Computed values

r2SCAN+rVV10 run on hydroxylated (001) surface of monoclinic HfO2 with 7.6 bridging OH groups per nm², band of the bend of OH bonded to three Hf (the higher in wavenumber of 2 such; one mode per cell) at the reacting site before the step O-H* + O-HfCl3* → (O)2HfCl2* + HCl (earlier: HfCl4 binds at O-H and loses Cl as HCl; one surface proton had also moved), 1.1 nm² supercell (remark: not checked against measurements) finished: surface-normal component of the infrared intensity per cell = 78 km/mol
r²SCAN run on TaSi2 (tantalum disilicide) [P6_222, No. 180], oxygen trapped by the silicon vacancy, O coordinated by 1 Si finished: lowest of the three local vibrational mode energies of O (host atoms fixed) = 38 meV, energy quantum of the second-highest of the three localised oxygen vibrations with the host held fixed = 45 meV, vibrational quantum hν of O in a rigid host (stiffest of three modes) = 73 meV
rev-vdW-DF2 run on Cu on the Mo site at the coincidence interface between the (110) face of tetragonal MoSi2 and two graphene layers, one solute atom per 0.71 nm², matched at 4:13 surface cells, rotated by 13.9°, graphene strained by 2.1% and 1.8% (remark: the same calculation in r2SCAN missed its lab check; an idealized interface, with no sites tried inside the graphene) finished: Rice-Wang change in work of separation per solute atom, solute on the MoSi2 fracture surface (negative if embrittling) = -0.16 eV
HSE06+D3(BJ)//r2SCAN+rVV10 run on cluster of 6 Sn atoms on adsorbate-free Ge(100) in the p(2×2) buckled-dimer reconstruction, lowest-energy structure found, unreacted with the surface (remark: the same calculation in r2SCAN+rVV10 missed its lab check; a larger cell may hold a lower, longer shape; rests on an intact structure that is metastable against reacting with the surface; the flat form isn't level) finished: island binding energy per atom with respect to well-separated adatoms (> 0 if bound) = 0.37 eV, per-atom atomisation energy of the adsorbed cluster into gas-phase atoms, leaving the clean slab = 3.58 eV, E_frag (4 + 2 atoms, fragments adsorbed) = 0.14 eV
ωB97M-V/C-PCM//B3LYP-D4 run on the aqueous cleavage of the Si-N bond of Si(SiH3)2(NH2)-NHSiH3 (a cluster model of silicon-rich nitride) by H3PO4, 3 further explicit waters, etchant at 1 mol/L, associative path (remark: this method missed its lab check; the change with temperature is unreliable; rough, as its top isn't a saddle; ωB97M-V's Si-N barriers are far below those from measured etch rates) finished: log10 k (Eyring, per bond, k in s⁻¹, 80 °C, 1 M etchant) = 7.2, log10 k (Eyring, per bond, k in s⁻¹, 160 °C, 1 M etchant) = 6.4
HSE run on 4H-silicon carbide, Be–Ge defect pair (Be_Si–Ge_Si), 4H polytype, charge -1, spin 1/2, on the hexagonal site of Si and the hexagonal site of Si, about C1 symmetry, nucleus: Si with 4 C at 1.86 to 1.90 Å, 1.86 Å from the atom with the most spin finished: net unpaired spin inside the atomic Voronoi polyhedron = 0.007 electrons, local s-channel spin population (PAW-sphere projection) = -0.003 electrons, p-projected spin magnetization within the atom's PAW sphere = -0.004 electrons, d-orbital spin population in the atom's PAW sphere = 0.010 electrons
ωB97M-V/C-PCM//B3LYP-D4 run on Si–N bond cleavage in Si(CH3)(NH2)2-NHSiH3 (SiCN cluster model) by two HF molecules in aqueous solution, microsolvated by 3 additional H2O, c(preassociated etchant) = 1 mol/L, competing associative path, not the lowest path found (remark: this method missed its lab check; ωB97M-V's Si-N barriers are far below those from measured etch rates) finished: ΔG‡ at 25 °C (maximum rise in G from the reactants or any prior minimum) = 39.6 kJ/mol
optB86b-vdW on r2SCAN geometries run on Ni3Si (trinickel silicide) [Pm-3m, No. 221], vacancy-mediated Cu diffusion, Ni-substitutional, in a pair with V_Ni, rich limits at Δμi = 0 or zero vacancy formation energy, whichever is reached first, without other compounds (remark: the same calculation in r2SCAN missed its lab check; an upper bound; diffusion in real samples may be far faster) finished: diffusion activation energy at the equilibrium vacancy concentration under Ni-rich conditions = 2.47 eV, diffusion activation energy at the equilibrium vacancy concentration under Si-rich conditions = 1.87 eV
ωB97M-V/SMD//B3LYP-D4 run on aqueous cleavage of the Si-Ge bond of SiH2-Ge on an edge of a ten-atom cage cut from silicon and capped with H, as on a (100) face, with Si elsewhere (a cluster model of SiGe) by OH⁻, 3 additional explicit water molecules, 1 M etchant, direct pathway without adduct formation (remark: this method missed its lab check) finished: ΔG of the reactant complex vs. separated reactants (25 °C) = 31.1 kJ/mol, ΔG‡(TS1) from separated reactants for Si–O formation, Si–Ge cleavage and H transfer at 25 °C = 52.2 kJ/mol, Gibbs free energy of the intermediate (bond cleaved, new group on the central atom) relative to the separated reactants at 25 °C = -4.1 kJ/mol, Gibbs free energy of the second transition state (H transfer) relative to the separated reactants at 25 °C = 21.8 kJ/mol, ΔGPC relative to isolated reactants (T = 25 °C) = -34.6 kJ/mol
r²SCAN run on HfN [Fm-3m], in tension along [111], other stresses relaxed finished: d(Hf–N) of the most stretched bond at tensile strain ε = 12.5% = 2.316 Å, d(Hf–N) of the most stretched bond at tensile strain ε = 15% = 2.332 Å, d(Hf–N) of the most stretched bond at tensile strain ε = 17.5% = 2.349 Å
r2SCAN+rVV10 run on an N vacancy with added H near the interface of h-BN on monolayer MoS2, 1.8 Å into the h-BN from interface 1 (remark: one site in one model; shallow levels aren't counted; includes a wider rearrangement of the stack; its depth differs with its charge) finished: lowest-energy charge state when the Fermi level lies at the monolayer MoS2 valence-band edge = 2 e, energetically most favourable defect charge with the Fermi level at the CB edge of a single MoS2 layer = 0.00 e
r²SCAN run on amorphous indium-zinc oxide (5:1 In:Zn), O atom (neighbours In at 2.05 Å (which has 5 O), In at 2.16 Å (5 O), Zn at 2.16 Å (5 O), Zn at 2.30 Å (4 O); 2.85 Å from the defect) at an O vacancy holding one H (charge +1; as H on metal; the missing O was bonded to 2 In and 1 Zn; nearest metals Zn at 1.9 Å, In at 2.2 Å, In at 2.5 Å, Zn at 3.2 Å and In at 3.2 Å) (remark: not checked against measurements; a learned potential made the glass; without the cell's charged background, about 0.2 eV higher per unit of positive charge; with the core hole its sign may differ) finished: initial-state oxygen 1s core-electron binding energy minus its mean value in the film without defects = 0.06 eV, O 1s BE shift (initial state only, same atom, defective minus pristine) = 0.38 eV
PBEsol ΔSCF on r2SCAN+rVV10 geometries run on adsorbate-free Ir(111), surface Ir atom (bonded to 9 Ir, and to N of the adsorbate; 0.2 Å above the adsorbate-free surface's top heavy atom) beside reacted Co(CO)3(NO) (split into C2CoNO3 (on Ir) and CO (on Ir)), 0.98 nm⁻² coverage (remark: its lab check passed, but had no case like this; other products may be lower) finished: Ir 4f7/2 binding energy (referenced to the Fermi level, calibrated to one measured line) = 60.85 eV, EB(Ir 4f7/2) − EB(substrate Ir 4f7/2) = 0.04 eV
HSE06 on r2SCAN geometries run on a-InGaZnO (In:Ga:Zn = 1:2:1), Ga atom (bonded to 5 O; 4.00 Å from the defect) at an O vacancy with one H 2.4 Å away (charge -1; as H on metal; the missing O was bonded to 3 Ga; the metals nearest to the vacant site are Ga at 1.4 Å, Zn at 2.0 Å, Ga at 2.3 Å, Zn at 3.0 Å and Ga at 3.2 Å) (remark: such values missed their lab check; a learned potential made the glass; metals trap two of the electrons, and in HSE06 such forms are almost never as stable as charge +1) finished: ⁷¹Ga quadrupole coupling constant (C_Q) = -27.6 MHz
r2SCAN+rVV10 run on antipolar Pbca ZrO2 (211) slab in vacuum (5 cation layers), Miller indices referred to a 10.1 × 5.3 × 5.1 Å cell, 3 HF adsorbed per 91 Å² surface cell on each side (remark: not checked against measurements) finished: avg. bond length (cation layer no. 1 from the surface, top/bottom avg.) = 2.143 Å, avg. bond length (cation layer no. 2 from the surface, top/bottom avg.) = 2.151 Å, avg. bond length (cation layer no. 3 from the surface, top/bottom avg.) = 2.150 Å
harmonic transition-state theory on RPBE//rev-vdW-DF2 run on decomposition of AlH(CH3O)* to AlH* + CH3O* on D0₂₃-structured (I4/mmm) ZrAl3(110) with Al termination finished: log10 kf(200 °C) in s⁻¹ = 5.4, log10 kf(300 °C) in s⁻¹ = 6.6, log10 kf(400 °C) in s⁻¹ = 7.5, log10 of the reverse reaction rate per site in s⁻¹ at unit coverages and 300 °C = 7.8